DFT results

Within r2SCAN on r2SCAN+rVV10 geometries, a freestanding ZrO2 thin film with (111) surfaces and 5 cation layers derived from the cubic P-43m structure (-4.5% biaxial strain, clean surfaces, symmetry-constrained) (remark: not checked against measurements; keeps its phase only while its symmetry is held) is found to have a surface energy σ (mean of both faces, relative to the equally strained crystal) of 0.77 J/m², a formation energy from unstrained monoclinic (P21/c) bulk of 426.1 meV per cation and a vacuum level difference between the polar faces (positive minus negative) of 0.36 eV.